With DFT-PBEsol, we obtain for BaAgAs in P6̄m2 an elastic stiffness constant C33 of 80.37 GPa, an elastic stiffness constant C44 of 23.72 GPa, a Poisson's ratio (Voigt–Reuss–Hill average) of 0.256, a polycrystalline P-wave velocity of 3.773 km/s, a polycrystalline transverse sound velocity of 2.162 km/s and an elastic Debye temperature θD of 238.8 K.
With DFT-PBEsol, we obtain for SnCd₄S₄Te in R3m an elastic stiffness constant C33 of 107.8 GPa, an elastic stiffness constant C44 of 32.81 GPa, a Poisson's ratio (Voigt–Reuss–Hill average) of 0.323, a polycrystalline P-wave velocity of 4.202 km/s, a polycrystalline transverse sound velocity of 2.151 km/s and an elastic Debye temperature θD of 257.1 K.
With DFT-PBEsol, we obtain for WLiKO₄ in I4̄ an elastic stiffness constant C33 of 19.40 GPa, an elastic stiffness constant C44 of 10.35 GPa, a Poisson's ratio (Voigt–Reuss–Hill average) of 0.238, a polycrystalline P-wave velocity of 3.000 km/s, a polycrystalline transverse sound velocity of 1.759 km/s and an elastic Debye temperature θD of 225.5 K.
Calculations on Mg2PtGaO6 in R3 with DFT-PBEsol yield an elastic stiffness constant C33 of 260.8 GPa, an elastic stiffness constant C44 of 82.47 GPa, a Poisson's ratio (Voigt–Reuss–Hill average) of 0.313, a polycrystalline P-wave velocity of 6.586 km/s, a polycrystalline transverse sound velocity of 3.434 km/s and an elastic Debye temperature θD of 527.0 K.
Calculations on HgZn5Se6 in P3m1 with DFT-PBEsol yield an elastic stiffness constant C33 of 115.8 GPa, an elastic stiffness constant C44 of 21.43 GPa, a Poisson's ratio (Voigt–Reuss–Hill average) of 0.322, a polycrystalline P-wave velocity of 4.000 km/s, a polycrystalline transverse sound velocity of 2.050 km/s and an elastic Debye temperature θD of 239.1 K.
Calculations on GeO2 in I41/amd with DFT-PBEsol yield an elastic stiffness constant C33 of 257.4 GPa, an elastic stiffness constant C44 of 88.02 GPa, a Poisson's ratio (Voigt–Reuss–Hill average) of 0.290, a polycrystalline P-wave velocity of 7.399 km/s, a polycrystalline transverse sound velocity of 4.026 km/s and an elastic Debye temperature θD of 610.4 K. Experiment gives GeO2 (amorphous) a Poisson's ratio of 0.192, a longitudinal speed of sound of 3.61 km/s (290 K) and a Debye temperature of 309 K (low-temperature limit). Experiment gives GeO2 (rutile, P42/mnm) a transverse speed of sound of 4.9 km/s (298 K).
Calculations on Cu2VS4 in P-42m with rVV10 yield an elastic stiffness constant C33 of 29.14 GPa, an elastic stiffness constant C44 of 3.17 GPa and a Poisson's ratio (Voigt–Reuss–Hill average) of 0.327.
With rVV10, we obtain for WZrS2Se2 in P3m1 an elastic stiffness constant C33 of 52.75 GPa, an elastic stiffness constant C44 of 7.28 GPa and a Poisson's ratio (Voigt–Reuss–Hill average) of 0.310.
With DFT-PBEsol, we obtain for ordered HgS₀.₈Se₀.₂ in I4/mmm an elastic stiffness constant C33 of 102.8 GPa, an elastic stiffness constant C44 of 22.34 GPa, a Poisson's ratio (Voigt–Reuss–Hill average) of 0.368, a polycrystalline P-wave velocity of 3.358 km/s, a polycrystalline transverse sound velocity of 1.533 km/s and an elastic Debye temperature θD of 186.6 K.
Calculations on La2PtCuC in P4/mmm with DFT-PBEsol yield an elastic stiffness constant C33 of 322.5 GPa, an elastic stiffness constant C44 of 21.49 GPa, a ħω_p (directional average) of 4.526 eV, a ħω_p,ab of 3.914 eV, a ħω_p,c of 5.551 eV and a ⟨ρλ⟩ (orientational average) of 11.07 10⁻¹⁶ Ω m².
With DFT-PBEsol, we obtain for SrGa2H2 in P-3m1 an elastic stiffness constant C33 of 68.40 GPa, an elastic stiffness constant C44 of 47.59 GPa, a Poisson's ratio (Voigt–Reuss–Hill average) of 0.145, a polycrystalline P-wave velocity of 4.737 km/s, a polycrystalline transverse sound velocity of 3.052 km/s and an elastic Debye temperature θD of 404.0 K.
Calculations on Hf2AlN MAX phase in P63/mmc with DFT-PBEsol yield an elastic stiffness constant C33 of 273.8 GPa, an elastic stiffness constant C44 of 130.0 GPa, a Poisson's ratio (Voigt–Reuss–Hill average) of 0.216, a polycrystalline P-wave velocity of 5.441 km/s, a polycrystalline transverse sound velocity of 3.276 km/s and an elastic Debye temperature θD of 433.3 K.
With DFT-PBEsol, we obtain for HfAl₂MgO₆ in R3 an elastic stiffness constant C33 of 272.4 GPa, an elastic stiffness constant C44 of 99.00 GPa, a Poisson's ratio (Voigt–Reuss–Hill average) of 0.268, a polycrystalline P-wave velocity of 7.327 km/s, a polycrystalline transverse sound velocity of 4.124 km/s and an elastic Debye temperature θD of 640.0 K.
With DFT-PBEsol, we obtain for Zn₃Sc₂Ge in R3̄m an elastic stiffness constant C33 of 138.9 GPa, an elastic stiffness constant C44 of 63.38 GPa, a ħω_p (directional average) of 4.182 eV, a ħω_p,ab of 4.031 eV, a ħω_p,c of 4.468 eV and a ⟨ρλ⟩ (orientational average) of 13.08 10⁻¹⁶ Ω m².
Calculations on SrZn2P2 in P-3m1 with DFT-PBEsol yield an elastic stiffness constant C33 of 131.4 GPa, an elastic stiffness constant C44 of 34.43 GPa, a Poisson's ratio (Voigt–Reuss–Hill average) of 0.241, a polycrystalline P-wave velocity of 5.281 km/s, a polycrystalline transverse sound velocity of 3.085 km/s and an elastic Debye temperature θD of 375.6 K.
Calculations on WTiHfC₂ in R3m with DFT-PBEsol yield an elastic stiffness constant C33 of 459.7 GPa, an elastic stiffness constant C44 of 138.4 GPa, a Poisson's ratio (Voigt–Reuss–Hill average) of 0.258, a polycrystalline P-wave velocity of 6.024 km/s, a polycrystalline transverse sound velocity of 3.440 km/s and an elastic Debye temperature θD of 493.3 K.
Calculations on BiZrLa in P4/nmm with DFT-HSE06 yield an elastic stiffness constant C33 of 131.7 GPa, an elastic stiffness constant C44 of 34.69 GPa, a Poisson's ratio (Voigt–Reuss–Hill average) of 0.290, a polycrystalline P-wave velocity of 3.803 km/s, a polycrystalline transverse sound velocity of 2.070 km/s and an elastic Debye temperature θD of 223.2 K.
With DFT-PBEsol, we obtain for Ag₂V₃ in I4/mmm an elastic stiffness constant C33 of 167.6 GPa, an elastic stiffness constant C44 of 64.47 GPa, a Poisson's ratio (Voigt–Reuss–Hill average) of 0.349, a polycrystalline P-wave velocity of 5.142 km/s, a polycrystalline transverse sound velocity of 2.475 km/s and an elastic Debye temperature θD of 339.7 K.
With DFT-HSE06, we obtain for GaCr₂B in P6₃/mmc an elastic stiffness constant C33 of 321.5 GPa, an elastic stiffness constant C44 of 191.5 GPa, a Poisson's ratio (Voigt–Reuss–Hill average) of 0.249, a polycrystalline P-wave velocity of 7.267 km/s, a polycrystalline transverse sound velocity of 4.201 km/s and an elastic Debye temperature θD of 622.5 K.
With DFT (LDA), we obtain for PbGe₇ in P4̄m2 an elastic stiffness constant C33 of 106.3 GPa, an elastic stiffness constant C44 of 50.37 GPa, a Poisson's ratio (Voigt–Reuss–Hill average) of 0.227, a polycrystalline P-wave velocity of 4.371 km/s, a polycrystalline transverse sound velocity of 2.597 km/s and an elastic Debye temperature θD of 298.4 K.
With rVV10, we obtain for SnHfSe₂Te₂ in P3̄m1 an elastic stiffness constant C33 of 37.06 GPa, an elastic stiffness constant C44 of 9.57 GPa and a Poisson's ratio (Voigt–Reuss–Hill average) of 0.280.
With DFT-PBEsol, we obtain for MgGa2Se4 in P-42m an elastic stiffness constant C33 of 50.51 GPa, an elastic stiffness constant C44 of 21.99 GPa, a Poisson's ratio (Voigt–Reuss–Hill average) of 0.292, a polycrystalline P-wave velocity of 3.813 km/s, a polycrystalline transverse sound velocity of 2.067 km/s and an elastic Debye temperature θD of 235.4 K.
With DFT-PBEsol, we obtain for In₃BPSb₃ in R3m an elastic stiffness constant C33 of 118.3 GPa, an elastic stiffness constant C44 of 24.01 GPa, a Poisson's ratio (Voigt–Reuss–Hill average) of 0.300, a Vickers hardness HV from an empirical formula of 3.768 GPa, a polycrystalline P-wave velocity of 3.952 km/s and a polycrystalline transverse sound velocity of 2.112 km/s.
Calculations on LiGeP in R3m with DFT-PBEsol yield an elastic stiffness constant C33 of 51.09 GPa, an elastic stiffness constant C44 of 15.10 GPa, a Poisson's ratio (Voigt–Reuss–Hill average) of 0.242, a polycrystalline P-wave velocity of 4.919 km/s, a polycrystalline transverse sound velocity of 2.871 km/s and an elastic Debye temperature θD of 358.7 K.
Calculations on Ni₂CoMgC in P4/mmm with DFT-PBEsol yield an elastic stiffness constant C33 of 435.0 GPa, an elastic stiffness constant C44 of 82.31 GPa, a ħω_p (directional average) of 3.190 eV, a ħω_p,ab of 2.870 eV, a ħω_p,c of 3.749 eV and a ⟨ρλ⟩ (orientational average) of 12.84 10⁻¹⁶ Ω m².
With rev-vdW-DF2, we obtain for Ag₂Cs₃I in P4/mmm an elastic stiffness constant C33 of 18.52 GPa, an elastic stiffness constant C44 of 7.36 GPa, a Poisson's ratio (Voigt–Reuss–Hill average) of 0.216, a polycrystalline P-wave velocity of 2.114 km/s, a polycrystalline transverse sound velocity of 1.272 km/s and an elastic Debye temperature θD of 116.8 K.
Calculations on Ru₆HfTa in P4/mmm with DFT-PBEsol yield an elastic stiffness constant C33 of 373.7 GPa, an elastic stiffness constant C44 of 151.1 GPa, a Poisson's ratio (Voigt–Reuss–Hill average) of 0.319, a polycrystalline P-wave velocity of 5.593 km/s, a polycrystalline transverse sound velocity of 2.882 km/s and an elastic Debye temperature θD of 393.2 K.
Calculations on Al₃Ti₄ in P6/mmm with DFT-PBEsol yield an elastic stiffness constant C33 of 235.9 GPa, an elastic stiffness constant C44 of 90.40 GPa, a Poisson's ratio (Voigt–Reuss–Hill average) of 0.185, a polycrystalline P-wave velocity of 7.886 km/s, a polycrystalline transverse sound velocity of 4.903 km/s and an elastic Debye temperature θD of 639.9 K.
Calculations on MgHf₅ in P4/mmm with DFT-PBEsol yield an elastic stiffness constant C33 of 83.85 GPa, an elastic stiffness constant C44 of 61.94 GPa, a Poisson's ratio (Voigt–Reuss–Hill average) of 0.283, a polycrystalline P-wave velocity of 3.438 km/s, a polycrystalline transverse sound velocity of 1.890 km/s and an elastic Debye temperature θD of 224.8 K.
Calculations on CsKHfF6 in P312 with DFT-PBEsol yield an elastic stiffness constant C33 of 14.73 GPa, an elastic stiffness constant C44 of 7.68 GPa, a Poisson's ratio (Voigt–Reuss–Hill average) of 0.316, a polycrystalline P-wave velocity of 2.600 km/s, a polycrystalline transverse sound velocity of 1.349 km/s and an elastic Debye temperature θD of 158.4 K.
Calculations on Al₃NiTa₂ in P6₃/mmc with DFT-PBEsol yield an elastic stiffness constant C33 of 364.4 GPa, an elastic stiffness constant C44 of 122.6 GPa, a Poisson's ratio (Voigt–Reuss–Hill average) of 0.218, a polycrystalline P-wave velocity of 6.011 km/s, a polycrystalline transverse sound velocity of 3.612 km/s and an elastic Debye temperature θD of 488.3 K.
With DFT-PBEsol, we obtain for CdMnSe₂ in R3̄m an elastic stiffness constant C33 of 32.56 GPa, an elastic stiffness constant C44 of -3.72 GPa and a largest atomic spin magnetic moment of 2.558 Bohr magnetons.